Q: What does PET-OMat-S (machine-learned potential) give for Ge_{In} (site 2 of 7) in rhombohedral In7P6As (R3m, #160) (1/21 substitution)?
A: The substitution energy E_sub is 0.8 eV.

Q: What does DFT-r2SCAN give for hexagonal Ba2Ag3HgGa6 (P-6m2, #187)?
A: The calculated band gap Eg is 0.0 eV.